α-cristobalite SiO2(101) with 4.9 single silanols per nm², band of the rock of CH2 bonded to C and N (mixed with the torsion of OH bonded to Si; C-C stretch of CH2 bonded to two C; the 2nd highest in wavenumber of 4 such; one mode per cell) at the reacting site after the step O-H* + SiMe3(NC4H8) → O-SiMe2(NC4H8)* + CH4, 1.6 nm² cell / PBEsol (remark: not checked against measurements; the product may have lower forms; rough, from few k-points) / total in-plane IR intensity per cell (both components added) 20 km/mol